crystal; symmetry; system; method; result
hexagonal ZrMnSi; #189; -; DFT-r2SCAN; average spin moment per Mn atom including induced moments 2.67 Bohr magnetons
tetragonal Hf3ZrZnGa11; #99; -; DFT-r2SCAN; "number of electrons in occupied 5d states per Hf atom 3.4; hafnium 5d band centre (filled states only, Fermi level at zero) -2.69 eV; number of electrons in occupied 4d states per Zr atom 3.4; zirconium 4d band centre (filled states only, Fermi level at zero) -2.61 eV; number of electrons in occupied 3d states per Zn atom 9.9; zinc 3d band centre (filled states only, Fermi level at zero) -7.65 eV"
hexagonal CaPdIn; #189; -; DFT-r2SCAN; "hyperbolic bandwidth 0.00 eV; average interband dielectric loss factor ε″ over the 800–2500 nm band 37"
tetragonal CoNi4Rh4; #139; -; DFT-r2SCAN; "elastic modulus c11 411 GPa; elastic modulus c12 92.0 GPa; elastic modulus c13 170 GPa; elastic modulus c33 321 GPa; elastic modulus c44 147 GPa; elastic modulus c66 47.8 GPa"
Na4BaCu3F12; Im-3; -; r2SCAN+U; "V_zz at the Na nucleus 0.68 ×10²¹ V/m²; asymmetry parameter η of the Na EFG tensor 0.00; unsigned quadrupole coupling constant (QCC) of Na 1.71 MHz; maximum sodium nuclear quadrupole resonance (NQR) frequency 0.854 MHz; V_zz at the Ba nucleus 0.00 ×10²¹ V/m²; V_zz at the Cu nucleus -14.4 ×10²¹ V/m²"
La4SiPS2; P2/m; -; r2SCAN+rVV10; N(E_F) 0.27 per eV per atom
tetragonal BaAuGaGe2; #119; -; DFT-r2SCAN; "unsigned quadrupole coupling constant (QCC) of Ga 26.7 MHz; maximum gallium nuclear quadrupole resonance (NQR) frequency 13.3 MHz; V_zz at the Ge nucleus -4.84 ×10²¹ V/m²; asymmetry parameter η of the Ge EFG tensor 0.65; unsigned quadrupole coupling constant (QCC) of Ge 22.9 MHz; maximum germanium nuclear quadrupole resonance (NQR) frequency 3.69 MHz"
orthorhombic CaLa3GaSi3; #25; -; DFT-r2SCAN; "Ca 3d PDOS at E_F (states/eV/Ca atom) 0.36; La 5d PDOS at E_F (states/eV/La atom) 0.65; La 4f PDOS at E_F (states/eV/La atom) 0.085; Ga 4s PDOS at E_F (states/eV/Ga atom) 0.013; Ga 4p PDOS at E_F (states/eV/Ga atom) 0.32; Si 3p PDOS at E_F (states/eV/Si atom) 0.18"
monoclinic BaIr2SnSb; #11; 193Ir Mössbauer spectrum; DFT-r2SCAN; ⟨δ⟩ relative to Ir metal -0.20 mm/s
Ba10NiTi8NbO30; I4/mmm; -; r2SCAN+U; "Ba 5d PDOS at E_F (states/eV/Ba atom) 0.007; Ni 3d PDOS at E_F (states/eV/Ni atom) 0.17; Ti 3d PDOS at E_F (states/eV/Ti atom) 0.001; Nb 4d PDOS at E_F (states/eV/Nb atom) 0.017; O 2p PDOS at E_F (states/eV/O atom) 0.17"
AgIn(BF4)2; P-3; -; DFT-HSE06; theoretical band-gap energy 5.0 eV
RbScTe2; P63/mmc; -; r2SCAN+rVV10; ΔE(VB1–VB2) 0.00 eV
orthorhombic CaAg5Ga7; #44; -; DFT-r2SCAN; "number of electrons in occupied 4d states per Ag atom 9.7; silver 4d band centre (filled states only, Fermi level at zero) -5.55 eV; number of electrons in occupied 4s states per Ga atom 1.3; gallium 4s band centre (filled states only, Fermi level at zero) -6.15 eV; number of electrons in occupied 4p states per Ga atom 2.3; gallium 4p band centre (filled states only, Fermi level at zero) -3.62 eV"
monoclinic Mg2Al; #12; -; DFT-r2SCAN; volume 20 A^3/atom
monoclinic K2CoO2; #14; -; r2SCAN+U; "E_hull 7 meV per atom; crystallographic density D_x 2.95 g/cc"
monoclinic Cu3Se4; #12; -; DFT-r2SCAN; "⟨q_Bader⟩(Cu) 0.53 e; ⟨q_Bader⟩(Se) -0.40 e"
rhombohedral Cs3CaNp3S8; #166; -; r2SCAN+rVV10; "Drude plasma frequency 0.38 eV; rms Fermi velocity ⟨v_F²⟩^(1/2) 0.88 ×10⁵ m/s; ρ_0λ product 331 ×10⁻¹⁶ Ω m²; plasma frequency along the direction where it is lowest 0.04 eV; ħω_p (max) 0.46 eV; ρλ product along the best axis 222 ×10⁻¹⁶ Ω m²"
tetragonal CrPd12Sn3; #123; 119Sn Mössbauer spectrum; DFT-r2SCAN; average isomer shift relative to CaSnO3 or SnO2 1.68 mm/s
Mg3Rh; Pmmn; -; DFT-r2SCAN; "⟨q_Bader⟩(Mg) 1.45 e; ⟨q_Bader⟩(Rh) -4.35 e"
monoclinic CaZr(PO4)2; #12; -; DFT-r2SCAN; "unsigned quadrupole coupling constant (QCC) of Zr 39.9 MHz; maximum zirconium nuclear quadrupole resonance (NQR) frequency 11.6 MHz; V_zz at the P nucleus -3.37 ×10²¹ V/m²; asymmetry parameter η of the P EFG tensor 0.06"
monoclinic RhIn8Bi2; #8; -; DFT-r2SCAN; N(E_F) 0.46 per eV per atom
tetragonal Hf2TiZn; #123; -; DFT-r2SCAN; "Drude plasma frequency 3.12 eV; rms Fermi velocity ⟨v_F²⟩^(1/2) 2.92 ×10⁵ m/s; ρ_0λ product 15.6 ×10⁻¹⁶ Ω m²; plasma frequency along the direction where it is lowest 2.95 eV; ħω_p (max) 3.45 eV; ρλ product along the best axis 12.5 ×10⁻¹⁶ Ω m²"
orthorhombic ordered KBr0.25Cl0.75; #65; -; r2SCAN+rVV10 shifted to the HSE06 gap; "direct absorption onset at α = 1 μm⁻¹ 6.19 eV; theoretical absorption onset energy minus bandgap 0.10 eV; direct absorption onset at α = 10 μm⁻¹ 7.03 eV; direct-transition absorption coefficient α(589 nm) 0.00 per μm; ideal solar cell efficiency for a 0.5 μm thick absorber with direct absorption only 0.0 %"
trigonal La2Ag6Zn; #164; -; DFT-r2SCAN; "La 5d PDOS at E_F (states/eV/La atom) 1.43; La 4f PDOS at E_F (states/eV/La atom) 0.13; Ag 4d PDOS at E_F (states/eV/Ag atom) 0.051; Zn 3d PDOS at E_F (states/eV/Zn atom) 0.009"
triclinic C12H14N2O3S; #2; -; r2SCAN+rVV10; "average QTAIM atomic volume of C 9.7 Å3; average QTAIM atomic volume of H 6.2 Å3; average QTAIM atomic volume of O 16.6 Å3; average QTAIM atomic volume of N 14.9 Å3; average QTAIM atomic volume of S 4.2 Å3"
orthorhombic Sr2GaAsSe5; #36; -; r2SCAN+rVV10; E_form -1.3 eV per atom
monoclinic CePuBr4; #10; -; r2SCAN+rVV10; magnetic moment 0.0 Bohr magnetons per atom
tetragonal Cs2PoBr2Cl4; #139; -; r2SCAN+rVV10; E_form -1.6 eV per atom
monoclinic CsUV3O11; #14; -; r2SCAN + spin-orbit coupling; "magnitude of the valence-band spin splitting 0.00 meV; spin-splitting coefficient α_VB 0.00 eV Å; spin splitting of the conduction band 0.00 meV; spin-splitting parameter α of the conduction band 0.00 eV Å"
Zr2Co2In; Cmmm; -; DFT-r2SCAN; bulk modulus B_0 115 GPa
tetragonal CaMgIn2; #123; -; DFT-r2SCAN; "minimum magnesium–indium bond distance d_min 3.06 Å; minimum calcium–indium bond distance d_min 3.35 Å"
cubic HfNiRuAl; #216; -; DFT-r2SCAN; "average QTAIM atomic volume of Hf 12.4 Å3; average QTAIM atomic volume of Ni 15.4 Å3; average QTAIM atomic volume of Ru 22.8 Å3; average QTAIM atomic volume of Al 7.6 Å3"